[r²SCAN] CsCdBi (P4/nmm, tetragonal), sheared by +3.6% between the [100] and [001] axes: wavenumber of the lowest-lying optical phonon at the Brillouin zone centre (negative if imaginary) = 15.25 cm-1
[PBEsol] ZnAlAsS (R3m, rhombohedral): wavenumber of the lowest-lying optical phonon at the Brillouin zone centre (negative if imaginary) = 68.51 cm-1
[PET-OMAD-S (machine-learned potential)] sanmartinite (zinc tungstate): wavenumber of the lowest-lying optical phonon at the Brillouin zone centre (negative if imaginary) = 87.58 cm-1
[PET-OMAD-S (machine-learned potential)] V5Ru (Cmmm, orthorhombic), under biaxial strain of +0.75% in the (100) plane: wavenumber of the lowest-lying optical phonon at the Brillouin zone centre (negative if imaginary) = 206.0 cm-1